Computed values

Crystal  Case  Functional  Remark  Result
gaseous SiFCl2Br  name: bromodichlorofluorosilane  ωB97X-D3(BJ)  -  Si-F distance 1.580 Å; Si-Cl distance (center to ligand) 2.013 Å; Si-Br distance 2.171 Å; Br-Si-Cl angle 111 degrees; Br-Si-F angle 109 degrees; Cl-Si-Cl angle 110 degrees
the transition state of the gas-phase reaction MoOF4 + Si(OH)3(Si(OH)3) → MoO(Si(OH)3)F3 + SiF(OH)3  singlet path; second reactant: a molecular model of an oxygen vacancy, which is an Si-Si bond; surface modeled: silica  ωB97X-V  another of the model's groups binds in the highest saddle, which may lie too low  Si-F distance (forming bond) 1.69 Å; Si-F Mayer bond order (forming bond) 0.76
gaseous SiF3(SH)  name: trifluoro(sulfanyl)silane  ωB97X-D3(BJ)  -  Si-F distance (center to ligand) 1.579 Å; Si-S distance 2.086 Å; smallest F-Si-F angle 106 degrees; largest F-Si-F angle 109 degrees; smallest F-Si-S angle 108 degrees; largest F-Si-S angle 113 degrees
gaseous SiF(OH)3  name: fluorotrihydroxysilane  ωB97X-D3(BJ)  -  Si-F distance 1.591 Å; Si-O distance (center to ligand) 1.632 Å; smallest F-Si-O angle 104 degrees; largest F-Si-O angle 112 degrees; smallest O-Si-O angle 107 degrees; largest O-Si-O angle 115 degrees
the reactant complex of the gas-phase ligand exchange MoOF4 + SiH3N(CH3)2 → MoO(N(CH3)2)F3 + SiH3F  singlet  ωB97X-D3(BJ)  -  Si-F distance (bond that the reaction forms) 2.81 Å; Si-F Mayer bond order (bond that the reaction forms) 0.04
the intermediate in the aqueous cleavage of the Si-F bond of Si(OSiH3)3-F (a cluster model of fluorinated SiO2) by OH⁻  3 further explicit waters, etchant at 1 mol/L, associative path; at this point: adduct  B3LYP-D4/C-PCM  -  Si-F distance (bond to the leaving group) 1.744 Å
third transition state in the aqueous cleavage of the Si-F bond of Si(OH)3-F by water (helped by NH3)  3 further explicit waters, etchant at 1 mol/L, associative path; at this point: Si-F breaks  B3LYP-D4/C-PCM  -  Si-F distance (bond to the leaving group) 2.308 Å; magnitude of the imaginary frequency 167 cm-1
transition state of the gas-phase ligand exchange TiF4 + SiH3N(CH3)2 → Ti(N(CH3)2)F3 + SiH3F  singlet reaction channel  ωB97X-D3(BJ)  -  Si-F distance (forming bond) 1.77 Å; Si-F Mayer bond order (forming bond) 0.65
gaseous SiF3Br  -  PBE0-D3(BJ)  -  Si-F distance (centre to ligand) 1.567 Å; Si-Br distance (centre to ligand) 2.159 Å; intrinsic atomic orbital charge on the central Si 1.85 e; Bader charge on the central Si 3.21 e
the gas-phase protolysis SiF4 + HI → SiF3I + HF  -  ωB97X-D3(BJ)  -  Si-F distance (reacting bond in the first reactant) 1.57 Å; Si-F Mayer bond order (reacting bond in the first reactant) 1.20; Hirshfeld charge on the Si in the first reactant 0.69 e; H-I distance (reacting bond in the second reactant) 1.61 Å; H-I Mayer bond order (reacting bond in the second reactant) 0.99
gaseous SiF3(NH3)⁺  singlet, cation of: amminetrifluorosilicon  ωB97X-D3(BJ)  -  Si-F distance (center to ligand) 1.550 Å; Si-N distance 1.847 Å; smallest F-Si-F angle 114 degrees; largest F-Si-F angle 115 degrees; F-Si-N angle 104 degrees
RuClF₄···SiH₂ClF product complex formed by gas-phase ligand exchange between RuF₅ and SiH₂Cl₂  S = 3/2  ωB97X-D3(BJ)  -  Si-F distance (bond that the reaction forms) 1.66 Å; Si-F Mayer bond order (bond that the reaction forms) 0.82
product complex (PC) of MoOF₄(g) + SiCl(OSiH₃)₃(g) → MoOClF₃(g) + SiF(OSiH₃)₃(g)  singlet; second reactant: a molecular model of a chloride; surface modeled: silica  ωB97X-D3(BJ)  -  Si-F distance (bond that the reaction forms) 1.63 Å; Si-F Mayer bond order (bond that the reaction forms) 0.93
gaseous SiF2Br  name: bromodifluorosilyl radical  ωB97X-D3(BJ)  -  Si-F distance (center to ligand) 1.591 Å; Si-Br distance 2.201 Å; Br-Si-F angle 109 degrees; F-Si-F angle 107 degrees
second intermediate in the aqueous cleavage of the Si-F bond of Si(OH)F2-F by water  3 further explicit waters, in pure water, associative path; at this point: adduct  B3LYP-D4/C-PCM  -  Si-F distance (bond to the leaving group) 1.704 Å
TS for the gas-phase reaction of MoOF₄ with SiH(OSiH₃)₃ to give MoH(O)F₃ and SiF(OSiH₃)₃  singlet path; second reactant: a molecular model of a hydride; surface modeled: silica  ωB97X-V  -  Si-F distance (forming bond) 2.01 Å; Si-F Mayer bond order (forming bond) 0.40
transition state for gas-phase ligand exchange between WOF₄ and SiH₂Cl₂ to give WOClF₃ and SiH₂ClF  singlet reaction channel  ωB97X-D3(BJ)  -  Si-F distance (forming bond) 1.79 Å; Si-F Mayer bond order (forming bond) 0.64
gaseous SiF2I2  -  PBE0-D3(BJ)  -  Si-F distance 1.58 Å; Si-I distance 2.40 Å
ligand-exchange pathway from RhF₆ + SiH₂Cl₂ to RhHF₅ + SiHCl₂F in the gas phase  -  ωB97X-D3(BJ)  -  Si-F distance (new bond in the second product) 1.59 Å; Si-F Mayer bond order (new bond in the second product) 1.15; Hirshfeld charge on the Si in the second product 0.43 e
gaseous SiFCl2I⁺  doublet, cation of: dichlorofluoroiodosilane  ωB97X-D3(BJ)  -  Si-F distance 1.559 Å; shortest Si-Cl distance (center to ligand) 1.968 Å; longest Si-Cl distance (center to ligand) 1.979 Å; Si-I distance 2.545 Å; Cl-Si-Cl angle 118 degrees; Cl-Si-F angle 114 degrees
first transition state in the aqueous cleavage of the Si-F bond of Si(OSiH3)2(OH)-F (a cluster model of fluorinated SiO2) by water  3 further explicit waters, in pure water, associative path; at this point: Si-O forms  B3LYP-D4/C-PCM  -  Si-F distance (bond to the leaving group) 1.655 Å; magnitude of the imaginary frequency 132 cm-1; Si-O distance (forming bond) 2.369 Å; angle between the forming bond and the bond to the leaving group 177 degrees
transition state for gas-phase ligand exchange between AlF₃ and Si₂H₆ to give AlHF₂ and SiH₃SiH₂F  singlet reaction channel  ωB97X-D3(BJ)  -  Si-F distance (forming bond) 1.92 Å; Si-F Mayer bond order (forming bond) 0.48
TS for the gas-phase reaction of MoF₆ with Si(NH₂)(OSiH₃)₃ to give Mo(NH₂)F₅ and SiF(OSiH₃)₃  singlet path; second reactant: a molecular model of an amino group on oxide; surface modeled: silicon oxynitride  ωB97X-D3(BJ)  -  Si-F distance (forming bond) 1.87 Å; Si-F Mayer bond order (forming bond) 0.50
first intermediate in the aqueous cleavage of the Si-F bond of SiF3-F by NH3  3 further explicit waters, etchant at 1 mol/L, associative path; at this point: adduct  B3LYP-D4/C-PCM  -  Si-F distance (bond to the leaving group) 1.634 Å; Si-O distance (new bond) 1.664 Å; angle between the new bond and the bond to the leaving group 122 degrees